{"compound": "monoclinic Eu3U2O10", "space_group": "C2/m", "method": "HSE06", "calculated band-gap energy [eV]": 1.6}
{"compound": "orthorhombic CaNi2Ga3", "space_group": "Cmcm", "method": "r2SCAN", "stiffness coefficient c11 [GPa]": 112, "stiffness coefficient c12 [GPa]": 79.2, "stiffness coefficient c13 [GPa]": 57.5, "stiffness coefficient c22 [GPa]": 174, "stiffness coefficient c23 [GPa]": 72.0, "stiffness coefficient c33 [GPa]": 193}